Simulation summary

formula & symmetry & theory & remark & energy of mixing from MgZn2O3 and CdZn2O3 in the Cmc21 structure [meV/atom] \\
\hline
monoclinic magnesium cadmium zinc oxide MgCdZn$_{4}$O$_{6}$ & Cm, no. 8 & PBEsol+U & doubtful: it includes the strain energy of another functional's geometry & 9.579 \\